First-principles data

rock-salt tantalum carbide, migration of the $\mathrm{Ag_{Ta}}$–$\mathrm{V_{Ta}}$ pair
functional: r²SCAN
remark: The lowest form has the vacancy as far from the guest as the definition allows, so they may repel, and be kept together only by the definition
ΔE$_{m}$ for 3D migration: 4.59 eV
highest saddle-point energy for solute jumps: 0.68 eV

zinc-blende gallium phosphide, O diffusing interstitially, net charge 0
functional: HSE06
ΔE$_{m}$ for three-dimensional migration: 2.51 eV

Si2N2O, P migration by the interstitial mechanism, orthorhombic, charge +1
functional: CCSD(T) embedded in RPA+
remark: this method missed its lab check
[0 0 1] migration barrier: 1.00 eV

monoclinic hafnium oxide, migration of the $\mathrm{W_{Hf}}$–$\mathrm{V_{Hf}}$ pair, doubly negative
functional: RPA+ on r²SCAN's orbitals
remark: The r2SCAN search in the smaller supercell gave a path whose top lies 0.2 eV above this path's highest saddle in that same cell; this method missed its lab check
[0 0 1] migration barrier: 3.47 eV

diamond-cubic carbon, Na diffusing interstitially, singly positive
functional: HSE06
ΔE$_{m}$ for 3D migration: 2.10 eV

Ga2O3 (C2/m), Cu migration by the interstitial mechanism, β-phase, charge +1
functional: r²SCAN
[0 1 0] migration barrier: 0.21 eV
activation barrier for migration along the (2 0 $\bar{1}$) plane (upper bound): 1.62 eV
upper bound on the 3D migration barrier: 1.88 eV

Al2O3, Sc migration by the vacancy mechanism, corundum, on Al's site, paired with a vacancy of Al, charge -3
functional: RPA+ on HSE06's orbitals
remark: this method missed its lab check
ΔE$_{m}$ for three-dimensional migration: 2.63 eV

orthorhombic Ti$_{4}$GeSi$_{7}$ (I2$_{1}$2$_{1}$2$_{1}$), Si vacancy migration, path: the easiest
functional: r²SCAN on a learned potential's paths
migration barrier E$_{m}$: 0.35 eV

zinc-blende indium phosphide, Mo diffusing interstitially, singly positive, unpaired electrons: 5
functional: RPA+ on r²SCAN's orbitals
remark: The test that the top is a first-order saddle didn't settle
ΔE$_{m}$ for three-dimensional migration: 1.01 eV

monoclinic zirconia, Ta diffusing interstitially, net charge +5
functional: RPA+ on r²SCAN's orbitals
remark: The lowest form's or the saddle's largest moves, in the smaller cell and then in HSE06, add up to over 0.8 Å, so HSE06's value is less sure; this method missed its lab check
[1 0 1] migration barrier: 2.22 eV

WSe2, Si migration by the interstitial mechanism, bulk 2H, charge +2
functional: HSE06
remark: this method missed its lab check
(0 0 1) in-plane migration barrier: 1.12 eV

YOF, H migration by the interstitial mechanism, rhombohedral, charge +1
functional: HSE06
remark: this method missed its lab check
(0 0 1) in-plane migration barrier: 0.37 eV

SiC (P63mc), N migration by the vacancy mechanism, 4H, on Si's site, paired with a vacancy of Si, charge +1
functional: HSE06
remark: In r2SCAN a form with the empty site further from the guest, or the host further rearranged, lies up to 0.9 eV below the lowest compact form; In r2SCAN the search met a form with two or more host atoms on other elements' sites, 7.3 eV under the path's top; The program warned of excitonic_instability at the lowest form or on the highest hop, so an electronic state may not be the lowest; At the highest saddle the closed shell isn't the lowest electronic state
energy barrier for migration within the (0 0 1) plane: 7.64 eV
highest saddle-point energy for solute jumps: 7.64 eV

diamond-cubic silicon, migration of the $\mathrm{Sn_{Si}}$–$\mathrm{V_{Si}}$ pair, singly negative, unpaired electrons: 1
functional: r²SCAN
ΔE$_{m}$ for 3D migration: 1.46 eV

hexagonal boron nitride, Cu diffusing interstitially, singly positive
functional: HSE06
remark: The lowest form's or the saddle's largest moves, in the smaller cell and then in HSE06, add up to over 0.8 Å, so HSE06's value is less sure
energy barrier for migration within the (0 0 1) plane: 0.04 eV

SiGe, Fe migration by the interstitial mechanism, ordered zinc-blende, charge 0, unpaired electrons: 2
functional: r²SCAN
remark: The search reached its limit of time before it had tried every likely hop, so a lower path is likelier than usual
ΔE$_{m}$ for three-dimensional migration: 0.81 eV

anatase titanium dioxide, Cu diffusing interstitially, doubly positive, unpaired electrons: 1
functional: HSE06
remark: this method missed its lab check
ΔE$_{m}$ for three-dimensional migration: 0.97 eV

Ge, He migration by the interstitial mechanism, diamond-cubic, charge 0
functional: r²SCAN
ΔE$_{m}$ for three-dimensional migration: 0.62 eV

tetragonal tin monoxide, Cl diffusing interstitially, singly positive
functional: r²SCAN
energy barrier for migration within the (0 0 1) plane: 1.03 eV
upper bound on the 3D migration barrier: 2.76 eV

bixbyite scandium oxide, Ti diffusing interstitially, net charge +4
functional: r²SCAN
remark: r2SCAN's barrier changed by -0.44 eV from the smaller supercell to the larger, so it may not be converged in the cell's size; In r2SCAN a form with the displaced host atom further from the guest, or the host further rearranged, lies up to 0.1 eV below the lowest compact form
ΔE$_{m}$ for 3D migration: 1.69 eV

monoclinic CaV$_{2}$O$_{6}$ (calcium metavanadate) (C2/m), Ca vacancy migration, ion charge: 2, path: the easiest
functional: r²SCAN on a learned potential's paths
migration barrier E$_{m}$: 1.10 eV

rock-salt magnesium oxide, Cl diffusing interstitially, singly positive
functional: r²SCAN
remark: this method missed its lab check
ΔE$_{m}$ for three-dimensional migration: 2.10 eV

zinc-blende ZnS (F-43m), Zn migration by the vacancy mechanism, charge: 2, path: the easiest
functional: r²SCAN on a learned potential's paths
migration barrier E$_{m}$: 1.27 eV

InGaAs2 (P-4m2), F migration by the interstitial mechanism, ordered zinc-blende, charge -1
functional: HSE06
remark: The lowest form's or the saddle's largest moves, in the smaller cell and then in HSE06, add up to over 0.8 Å, so HSE06's value is less sure
energy barrier for migration within the (0 0 1) plane: 0.66 eV

rock-salt sodium bromide, Na vacancy migration, singly negative
functional: RPA+ on HSE06's orbitals
migration energy for a nearest-neighbour jump of 4.21 Å: 0.61 eV

tetragonal strontium titanate, S diffusing interstitially, doubly positive
functional: HSE06
ΔE$_{m}$ for 3D migration: 1.11 eV

SiO2, S migration by the vacancy mechanism, α-quartz, on O's site, paired with a vacancy of O, charge 0
functional: HSE06
remark: At the highest saddle the closed shell isn't the lowest electronic state; this method missed its lab check
[0 0 1] migration barrier: 5.33 eV

β-silicon nitride, Pt diffusing interstitially, net charge 0
functional: HSE06
[0 0 1] migration barrier: 0.48 eV

CsCl-type cesium iodide, I vacancy migration, singly positive
functional: RPA+ on HSE06's orbitals
remark: not checked against measurements
migration energy for a nearest-neighbour jump of 4.62 Å: 0.33 eV

BeO (P63mc), Li migration by the interstitial mechanism, wurtzite, charge +1
functional: HSE06
energy barrier for migration within the (0 0 1) plane: 1.32 eV

chalcopyrite cadmium germanium phosphide, Cd diffusing interstitially, ion charge: 2, path: the easiest
functional: HSE06 on a learned potential's paths
migration barrier E$_{m}$: 0.25 eV

Cu2O (Pn-3m), Co migration by the interstitial mechanism, cuprite, charge 0, unpaired electrons: 3
functional: HSE06
remark: The search reached its limit of time before it had tried every likely hop, so a lower path is likelier than usual; Not every hop of the path was converged in the final supercell
ΔE$_{m}$ for 3D migration: 0.78 eV